We ran DFT-r2SCAN on cubic Rb4NaCd3F12 [Im-3m, no. 229] and found that its imaginary part of the dielectric constant due to interband transitions at 3 eV is 0.01 and its imaginary part of the dielectric constant due to interband transitions at 5 eV is 0.00.
We ran DFT-r2SCAN on La2YbS4 [I-42d] and found that its CBM effective mass is 0.77 m₀.
We ran DFT-r2SCAN on Sc2ZnAl3 [R-3m] and found that its volume per atom is 17.6 Å³/atom.
When tetragonal Ca2Ga7Ge [P-4m2, no. 115] is calculated with DFT-r2SCAN, the ⟨q_Bader⟩(Ca) is 1.42 e, the ⟨q_Bader⟩(Ga) is -0.33 e and the ⟨q_Bader⟩(Ge) is -0.55 e.
When monoclinic Mn3TeO8 [C2/m, no. 12] is calculated with r²SCAN+U+rVV10, the shortest Mn–O bond length is 1.91 angstrom and the shortest Te–O bond length is 1.92 angstrom.
We ran DFT-r2SCAN on orthorhombic BaSr3Si2 [Pmc21, no. 26] and found that its shear modulus is 17.5 GPa, its Young's modulus of elasticity is 44.0 GPa, its Poisson ratio is 0.25, its crystallographic density D_x is 3.63 g/cc, its incompressibility K is 29.6 GPa and its universal anisotropy index A^U is 0.18.
When monoclinic ZnMn3(P2O7)2 [P21/c, no. 14] is calculated with r²SCAN+U, the shear modulus is 41.3 GPa, the Young's modulus of elasticity is 108 GPa, the Poisson ratio is 0.30, the crystallographic density D_x is 3.87 g/cc, the incompressibility K is 81.6 GPa and the universal anisotropy index A^U is 0.73.
When rhombohedral ZrHSeI [R3m, no. 160] is calculated with r²SCAN+rVV10, the shear modulus is 26.1 GPa, the Young's modulus of elasticity is 64.9 GPa, the Poisson ratio is 0.24, the crystallographic density D_x is 5.94 g/cc, the incompressibility K is 34.6 GPa and the universal anisotropy index A^U is 4.3.
We ran DFT-r2SCAN on monoclinic La2Ag2As3 [C2/m, no. 12] and found that its density-of-states mass of conduction electrons is 0.42 m₀, its effective density of states at the conduction band edge at 300 K is 6.9e+18 per cm³, its energy separation to the next conduction band is 0.22 eV, its effective mass of holes is 0.34 m₀, its hole DOS mass m_dh is 0.71 m₀ and its effective density of states in the valence band at 300 K is 1.5e+19 per cm³.
We ran r²SCAN+rVV10 on monoclinic C20H18Cr [P21/c, no. 14] and found that its effective hole mass parallel to b is 28 m₀.
When rhombohedral SrPdPtSn [R3m, no. 160] is calculated with DFT-r2SCAN, the R(450 nm) is 39 %, the R(550 nm) is 51 %, the R(633 nm) is 59 % and the R(650 nm) is 61 %.
We ran r²SCAN+rVV10 on monoclinic RbNiNpSe3 [P21/m, no. 11] and found that its DOS-weighted average of E − E_F over occupied Np 5f states is -0.75 eV, its n(Se 4p) per atom summed over filled states is 4.7 and its DOS-weighted average of E − E_F over occupied Se 4p states is -2.86 eV.